Calculated properties

## HfO2:Cr (Pca2₁, 12.5% cation-site substitution, 3.12% of O sites vacant for charge balance), stress-free, one quasi-random Hf28Cr4O62 cell
HSE06 hybrid DFT results
remark: not checked against measurements
computed E_gap (counting any defect levels): 3.94 eV

## Ru(0001) surface with a (2×2) quarter-monolayer oxygen overlayer at hcp sites and 11.9 subsequently adsorbed fluorine atoms per nm², removal of one surface atom as RuF3(g), 1.01 nm² cell
rev-vdW-DF2//r2SCAN+rVV10 results
remark: not checked against measurements; a rebuilt layer, which a real surface needn't reach; an upper bound
removal energy at the easiest site found, with any ligands taken from the surface: 3.87 eV

## gas-phase dissociative electron attachment e⁻ + WF5(OiPr) → WF5⁻ + OiPr
r2SCAN-D4//ωB97X-D3(BJ) results
remark: not checked against measurements
thermodynamic threshold (T = 0 K): 2.09 eV

## a-InGaZnO (In:Ga:Zn = 2:2:1), In atom (bonded to 6 O; 3.70 Å from the defect) at interstitial H (charge -1; as a hydroxyl; nearest metals Ga at 2.4 Å, Zn at 2.4 Å, Ga at 2.6 Å, In at 2.8 Å and Zn at 2.9 Å)
LAK on r2SCAN geometries results
remark: such values missed their lab check, which had only other elements; a learned potential made the glass; it may ionize in a larger cell; metals trap two of the electrons, and in HSE06 such forms are almost never as stable as charge +1; the sign means little, as η is near 1
¹¹⁵In C_Q: -274 MHz

## monoclinic hafnia in P21/c, #14, Hf monovacancy (V_Hf), net spin 1 μB at charge +1 and 0 μB at charge 0
HSE06 hybrid DFT results
remark: the same atoms are lower as another defect; the host also self-traps holes; from an extrapolated curve; such barriers missed their lab check, and real ones can be far lower
classical hole capture barrier at charge 0 from the configuration coordinate diagram: 0.03 eV
Marcus barrier height for hole trapping at the defect with charge 0: 0.06 eV

## tantalum disilicide (TaSi2) in P6222, #180, Si randomly substituted for Ta, 5.8 per 100 lattice sites, or 17% of the Ta sites, atoms at rest, averaged over directions
LDA + Kubo-Greenwood on PBEsol geometries results
remark: not checked against measurements; many defects may have changed form on relaxing
ρ_res: 163 μΩ cm
residual resistivity per unit defect concentration: 28 μΩ cm per % of sites

## interstitial H atom close to the interface of HfO2/SiO2 with Si0.75Ge0.25(001) pseudomorphically strained to Si, 0.5 Å into the Si0.75Ge0.25 from interface 4, the lower (001) face of Si0.75Ge0.25 against SiO2, bonded to 1 Si at charge +1, bonded to 1 Si at charge -1
HISS results
remark: one site in one model; shallow levels aren't counted
thermodynamically stable charge state for EF at the Si0.75Ge0.25 valence band maximum: 1 e
thermodynamically stable charge state at EF = E_CBM in Si0.75Ge0.25: -1 e

## gas-phase reaction Rh(acac)3 + NH3 → Rh(NH2)(acac)2 + Hacac, acac: acetylacetonato
transition-state theory on r2SCAN-D4//PBE0-D3(BJ) results
remark: not checked against measurements; the saddle lies below the separated products; a lower saddle may have been missed; the barrier from the reactants' complex may be much higher
log10 of the rate per molecule in s⁻¹ at a co-reactant partial pressure of 100 Pa and 200 °C: -9.7
log10 of the rate per molecule in s⁻¹ at a co-reactant partial pressure of 100 Pa and 300 °C: -7.4
log10 of the rate per molecule in s⁻¹ at a co-reactant partial pressure of 100 Pa and 400 °C: -5.8

## a-SiO2 with a surface OH coverage of 4.1 per nm², reaction [C2F3O2]* + MoCl5 → Cl* + [C2F3O2]MoCl4 at a full inhibitor layer of CF3COOH (bound by CF3COOH + OH* → C2O2F3* + H2O; 3.4 per nm²), less one molecule per cell,, 1.45 nm² cell
r2SCAN+rVV10 results
remark: one patch of a glass that a learned potential made; the slab has a lower form
Mo–O distance between the reacting atoms in the transition state: 2.20 Å
Cl–Si distance between the reacting atoms in the transition state: 2.23 Å
Mo–Cl distance between the reacting atoms in the transition state: 2.50 Å
O–Si distance between the reacting atoms in the transition state: 2.47 Å

## second intermediate formed during Si–N scission of Si(NH2)3-NHSiH3 (Si3N4 cluster model) by aqueous H2SO4, 3 further explicit waters, etchant at 1 mol/L, its parts already together, associative path; at this point: adduct
ωB97M-V/SMD//B3LYP-D4 results
Wiberg bond index of the Si–N bond to the leaving group: 0.78
IAO-derived charge of the silicon center: 1.75 e
IAO charge on the leaving N: -1.18 e
Wiberg bond index (WBI) for the new Si-O bond: 0.76

## Si(100)-(2×1) with the dangling bond of each dimer atom saturated by H, band of the Si-H stretch of SiH bonded to three Si (2 modes per cell) at the reacting site before the step Si-H* + MoO2Cl2 → Si-MoO2Cl* + HCl, 1.2 nm² cell
rev-vdW-DF2 results
remark: not checked against measurements
IR intensity per cell with the field normal to the surface: 34 km/mol

## gaseous CF3OCF3, name: bis(trifluoromethyl) ether
CCSD(T)//ωB97X-D3(BJ) results
remark: not checked against measurements
adiabatic electron affinity EA_ad (anion fragments into a weakly bound complex): 0.18 eV
anion vertical detachment energy (anion consists of loosely bound fragments): 5.27 eV

## gas-phase dissociative electron attachment e⁻ + Ga(allyl)3 → Ga(allyl)2⁻ + allyl
r2SCAN-D4//ωB97X-D3(BJ) results
remark: not checked against measurements
thermodynamic threshold (T = 0 K): 0.54 eV

## amorphous In-Ga-Zn oxide (In:Ga:Zn = 1:3:2), Ga atom (bonded to 4 O; 2.66 Å from the defect) at an O vacancy holding one H (charge +1; as H on metal; the missing O was bonded to 1 In, 1 Ga and 1 Zn; nearest metals Zn at 1.8 Å, In at 2.2 Å, Ga at 2.7 Å, Zn at 3.3 Å and Zn at 3.7 Å)
r2SCAN meta-GGA results
remark: such values missed their lab check; a learned potential made the glass
⁷¹Ga quadrupolar coupling constant C_Q: 18.7 MHz
electric field gradient asymmetry parameter: 0.59

## interstitial O in a non-crystalline In-Ga-Zn mixed oxide (In:Ga:Zn = 3:1:2 by moles of metal), at a site where it rests at charge 0 as a peroxide ion, with O bonded to Zn at 2.02 Å, and O bonded to Zn at 1.93 Å, Ga at 1.98 Å, In at 2.39 Å
r2SCAN meta-GGA results
remark: a learned potential made the glass; not checked against measurements, and a related check on crystals missed; a single hole may be bound too weakly; one site in one model
defect correlation energy U_eff: 0.24 eV

## Ir_i in a-SiCN:H ([H] = 39 at.%), charge +1, mean over cells
r2SCAN meta-GGA results
remark: the glass is a bond-switching model
Bader charge of Ir in the initial state of the migration: -0.51 e
total magnetic moment in the initial state of migration: 0 μ_B
distance from Ir to its nearest atom at the start of migration: 1.60 Å
glass strain energy at the initial minimum of the migration path: 6.00 eV

## Al(111) with 8.2×10¹⁴ H/cm² on its terrace, etch step *AlH2 + *H → AlH3(g) (the Al is an adatom, and takes H from the terrace), 1.10 nm² cell
r2SCAN+rVV10 results
remark: other bonds change too
ΔE_ZPE for the activation barrier: -0.02 eV

## gaseous MoCl4(OiPr), name: tetrachloro(isopropoxo)molybdenum
ωB97M-V//ωB97X-D3(BJ) results
remark: not checked against measurements
vertical electron affinity: 3.14 eV
adiabatic electron affinity: 3.73 eV
vertical detachment energy (VDE) of the anion: 4.07 eV

## WF3_ads → WF2_ads + F_ads on silicon-terminated tetragonal WSi2(112)
r2SCAN+rVV10//rev-vdW-DF2 results
remark: the same calculation in rev-vdW-DF2 missed its lab check; further bonds break past the saddle
activation energy from the adsorbed reactant: 0.07 eV

## scandium trialuminide (Al3Sc) in Pm-3m, #221, magnesium on the scandium sublattice at an SISF on (111), with a shift of 1/3[-1-12]
r2SCAN meta-GGA results
QTAIM charge of Mg in the site adjacent to the fault plane: 1.59 e
dNN(Mg), site closest to fault plane: 2.864 Å
magnesium Bader net charge away from the fault (bulk-like site): 1.59 e
dNN(Mg) far from the fault: 2.883 Å
defect relaxation volume away from the fault, in the bulk-like region: 1.2 Å^3

## the antiphase boundary on (0 0 1) with displacement vector 1/2[1 -1 0] in L12 Al3Li
PBEsol + Landauer transport results
remark: the same calculation in r2SCAN missed its lab check on pure metals' clean boundaries
area-specific resistance: 0.371 fΩ m²
average reflection probability R: 25.8 %
Landauer G/A: 0.6966 ×10¹⁵ S/m²

## substitutional Ru on Si sites at the (110) twin boundary of MnP-type NiSi, one solute atom per 0.68 nm²
GGA-PBEsol results
remark: not checked against measurements
ΔE_seg for the lowest-energy segregation site, bulk NiSi substitutional reference (negative = attractive): -1.15 eV

## solution-phase reaction H3PO4 + Ge(OH)3(SGeH3) → P(O)(OH)2(OGe(OH)3) + SH(GeH3) (solvent: water), undissociated molecules at 1 mol/L in pure water, no explicit solvent
DLPNO-CCSD(T)/CBS//B3LYP-D4 plus ωB97M-V/SMD solvation results
remark: checked against only a few measurements
free-energy change ΔG from reactants to products at 25 °C: 9.7 kJ mol⁻¹

## the gas-phase reaction Al(N(CH3)2)2(MeCp) → AlH(N(CH3)2)(MeCp) + CH3NCH2
optB88-vdW//PBE0-D3(BJ) results
remark: not checked against measurements
ΔH_rxn at 298 K: 134.0 kJ mol⁻¹

## SiBrCH3(ads) → SiCH3(ads) + Br(ads) on Si-terminated NbSi2(10-12)
optB88-vdW//rev-vdW-DF2 results
remark: the same calculation in rev-vdW-DF2 missed its lab check; the saddle has no imaginary mode on a rigid slab; the surface itself rearranges
activation energy from the adsorbed reactant: 0.03 eV

## gas-phase dissociative electron attachment e⁻ + CuCl(NCMe) → CuCl⁻ + MeCN, NCMe: acetonitrile
CCSD(T)//ωB97X-D3(BJ) results
remark: not checked against measurements
thermodynamic threshold (T = 0 K): 0.60 eV

## P21/c HfO2 with 6.25% of the cations replaced by Ba and 6.25% by Mo, stress-free, one quasi-random Hf28Ba2Mo2O64 cell
GGA-PBEsol results
mean strain-clamped static permittivity, electronic plus ionic: 24.0
smallest principal component of the clamped static dielectric tensor: 19.2
ε2^S (static, ε1^S ≤ ε2^S ≤ ε3^S, principal values): 24.6
maximum principal value of the clamped static dielectric tensor (constant strain): 28.2

## clean Pt(111), reaction [C5H6O2]H* + MoO2Cl2 → [C5H6O2]MoOCl2(OH)* at a full inhibitor layer of acetylacetone (enol) (bound by Hacac → C5H7O2* + ½ H2; 2.4 per nm²), 1.67 nm² cell, gas at 10 Pa
transition-state theory on optB88-vdW//r2SCAN+rVV10 results
remark: not checked against measurements; the product can fall back, so it assumes a further step that takes 1 s; with estimated vibrations
log10 of the site-normalised net rate (s⁻¹) at 250 °C, parallel reactions not considered: -5.4
log10 of the site-normalised net rate (s⁻¹) at 400 °C, parallel reactions not considered: -7.1
log10 of the site-normalised net rate (s⁻¹) at 550 °C, parallel reactions not considered: -8.1

## gas-phase reaction Nb(NEtMe)5 → NbH(NEtMe)4 + MeN=CHMe
PBE0-D3(BJ) results
absolute value of the TS imaginary frequency: 224 1/cm
internuclear distance of the partially broken C-H bond in the activated complex: 1.869 Å
internuclear distance of the partially broken Nb-N bond in the activated complex: 2.467 Å
Nb···H separation in the TS structure for the nascent bond: 1.844 Å

## reaction TiCpCl3(g) + 2 SiH3CH3(g) → TiSi2(s) + 7/5 CpH(g) + 14/5 H2(g) + 3 HCl(g)
CCSD(T) with measured sublimation enthalpies and rev-vdW-DF2's formation energy of the solid results
reaction enthalpy ΔH at T = 298 K: 4.08 eV

## alpha-aluminum oxide, substitutional N on the O site neighboring substitutional F on the O site (N_O–F_O), charge 0, C1 symmetry
RPBE at r2SCAN's lattice results
interatomic distance d_N–Al from the defect N, averaged over 4 adjacent Al atoms: 1.859 Å
interatomic distance d_F–Al from the defect F, averaged over 2 adjacent Al atoms: 1.898 Å

## the gas-phase reaction CH3C(O)OH + Si(NH2)(OSiH3)3 → NH3 + Si(OSiH3)3(OC(O)(CH3)), second reactant: a molecular model of an amino group on oxide; surface modeled: silicon oxynitride
transition-state theory with Eckart tunneling on ωB97M-V//ωB97X-D3(BJ) results
remark: not checked against measurements; overstated, as the saddle lies below the reactants
log10(k∞/cm³ molecule⁻¹ s⁻¹) at 100 °C: -15.8
log10(k∞/cm³ molecule⁻¹ s⁻¹) at 200 °C: -16.1
log10(k∞/cm³ molecule⁻¹ s⁻¹) at 300 °C: -16.2
log10(k∞/cm³ molecule⁻¹ s⁻¹) at 400 °C: -16.3